Calculated properties

compound; symmetry; theory; remark; E_form [eV atom⁻¹]
orthorhombic HgAgSI; No. 51; MS2; doubtful: it includes the strain energy of another functional's geometry; -0.22
rhombohedral Y-Zn-Ga compound Y4Zn3Ga; No. 166; PET-OMat-S (machine-learned potential); -; -0.44
orthorhombic Ca-Ag compound Ca2Ag; No. 62; HSE06; doubtful: it includes the strain energy of another functional's geometry; -0.18
BeZnSe2; Pmc21; PET-MAD-S 1.6+D3(BJ) (machine-learned potential); -; -0.88
tetragonal Sr-Mg compound Sr4Mg3; No. 139; vdW-DF3-opt2; doubtful: it includes the strain energy of another functional's geometry; -0.03
tetragonal strontium ruthenium iron germanide (SrRuFeGe2); No. 119; rMS-RPBEl; doubtful: it includes the strain energy of another functional's geometry; -0.35
Nb5Mo3; P4/mmm; optPBE-vdW; doubtful: it includes the strain energy of another functional's geometry; -0.11
triclinic ordered BeSiP0.5Sb0.5As; No. 1; rSCAN; doubtful: it includes the strain energy of another functional's geometry; -0.19
monoclinic AlB7N4P4; No. 8; rVV10; -; -0.37
monoclinic ordered Hf0.25Zr0.25Ti0.5O2; No. 3; SevenNet-0 (machine-learned potential); -; -3.26
CuAl6; I4/mmm; SevenNet-l3i5 (machine-learned potential); -; -0.05
monoclinic CdAg2GeTe2S2; No. 5; r²SCAN+D3(BJ); doubtful: it includes the strain energy of another functional's geometry; -0.29
tetragonal ordered Sr0.5Ca0.5Te2; No. 125; r²SCAN; -; -1.28
AgSbSe3; C2/m; LDA; doubtful: it includes the strain energy of another functional's geometry; -0.07
tetragonal scandium niobium germanide (ScNbGe); No. 129; r²SCAN+SOC; -; -0.73
tetragonal Hf-Fe-Pt compound Hf4FePt; No. 124; HSE06; doubtful: it includes the strain energy of another functional's geometry; -0.28